Simulation summary

| Crystal | Space group | Theory | E_coh (DMC) [eV per atom] | expt. |
|---|---|---|---|---|
| Na₃LaI₃Br₃ | R3 | diffusion Monte Carlo on cohesion (with LDA's fixed nodes) | 3.35 | - |
| Rb₂SF₆ | C2/m | diffusion Monte Carlo on cohesion (with LDA's fixed nodes) | 3.23 | - |
| β-boron trioxide | - | diffusion Monte Carlo on cohesion (with LDA's fixed nodes) | 6.70 | B2O3 (phase not stated): cohesive energy = 748.81 kcal/mol (single crystal, 0 K) |
| antifluorite lithium telluride | - | diffusion Monte Carlo on cohesion (with LDA's fixed nodes) | 3.10 | cohesive energy = 2.97 eV per atom (heats of formation) |
| strontium iodide (SrI₂) | Pnma | diffusion Monte Carlo on cohesion (with LDA's fixed nodes) | 3.45 | SrI2 (Pbca): cohesive energy = 225.5 kcal/mol |
| Si₂BON₃ | R32 | diffusion Monte Carlo on cohesion (with LDA's fixed nodes) | 6.40 | - |
| NaMgSb | P4/nmm | diffusion Monte Carlo on cohesion (with LDA's fixed nodes) | 2.36 | - |
| KBrF | I4/mmm | diffusion Monte Carlo on cohesion (with LDA's fixed nodes) | 3.01 | - |